r²SCAN gives GaTaO4 (space group Cmmm) a magnitude of the Ta quadrupole coupling constant of 1440 MHz and a highest pure quadrupole resonance frequency of tantalum of 286 MHz.

r²SCAN gives Nb6VSn (space group Pm-3) an unscreened plasma frequency of 2.64 eV, a vF,rms of 2.74 ×10⁵ m/s, a resistivity–mean free path product (ρλ) of 21.6 ×10⁻¹⁶ Ω m² and a transport spin polarisation of 6 %.

r²SCAN gives Y₃Au₂Al₇ (space group Cmmm) a C11 of 183 GPa, a C12 of 58.0 GPa, a C13 of 36.5 GPa, a C22 of 183 GPa, a C23 of 54.5 GPa and a C33 of 160 GPa.

r²SCAN predicts that Ni₅Cu₂Zn₄ (space group P1̄) has a number of electrons in occupied 3d states per Ni atom of 9.0, a nickel 3d band centre (filled states only, Fermi level at zero) of -1.64 eV, a number of electrons in occupied 3d states per Cu atom of 9.8, a copper 3d band centre (filled states only, Fermi level at zero) of -3.23 eV, a number of electrons in occupied 3d states per Zn atom of 10 and a zinc 3d band centre (filled states only, Fermi level at zero) of -7.59 eV.

r2SCAN+U predicts that MgCrSi₂O₆ (space group C2/c) has a largest spin magnetic moment in an atom-centered sphere of 3.16 μ_B.

r2SCAN+rVV10 predicts that Cs₂Pd₂NpSe₄ (space group C2/m) has a formation energy from the elements of -1.16 eV/atom.

r²SCAN gives Ca₅Au₂N₄ (space group P4/ncc) an electron effective mass of 0.98 m₀.

r2SCAN+rVV10 predicts that the 121Sb Mössbauer spectrum of RbSb2Br7 (space group P-1) has a mean isomer shift δ with respect to InSb of -7.81 mm/s.

r²SCAN predicts that Y₂MnSi₂ (space group C2/m) has an elastic shear modulus of 70.5 GPa, an E of 167 GPa, a Poisson's ratio ν of 0.18, a density of 4.75 g cm⁻³, a bulk modulus of 87.1 GPa and a universal elastic anisotropy index of 0.17.

r2SCAN+rVV10 gives K5Pa3Te8 (space group R-3m) a formation energy from the elements of -1.21 eV/atom.

r2SCAN+U gives Cd5V3O(PO4)6 (space group C2/c) a number of electrons in occupied 4d states per Cd atom of 10, a Cd 4d-band center vs. VBM (occupied states) of -7.91 eV, a number of electrons in occupied 3d states per V atom of 3.0, a V 3d-band center vs. VBM (occupied states) of -2.80 eV, a number of electrons in occupied 3p states per P atom of 1.0 and a P 3p-band center vs. VBM (occupied states) of -6.72 eV.

r2SCAN+rVV10 gives CePu₃Br₈ (space group C2/m) a density of states at the Fermi level of 0.23 per eV per atom.

r2SCAN shifted to the HSE06 gap predicts that Pr₂TmCuS₅ (space group Cmc2₁) has a refractive index in the long-wavelength limit of 2.85, an ε_inf of 8.13, an optical constant n at 589 nm of 2.73, a birefringence in the long-wavelength limit of 0.084, an optical anisotropy Δn (589 nm) of 0.326 and a direct absorption onset at α = 1 μm⁻¹ of 1.35 eV.

r2SCAN+U gives MgZnCoF₆ (space group P3̄1c) an average Bader volume per Mg atom of 4.6 Å³, an average Bader volume per Zn atom of 8.4 Å³, an average Bader volume per Co atom of 9.0 Å³ and an average Bader volume per F atom of 13.0 Å³.

r²SCAN gives In(SO₄)(OH) (space group C2/c) a hole effective mass at 14° from the a axis of 1.3 m₀, a hole effective mass along the b axis of 3.1 m₀ and a hole effective mass at 14° from the c* axis of 3.5 m₀.

r2SCAN+rVV10 gives PbO (space group Cmce) an electron effective mass of 0.31 m₀.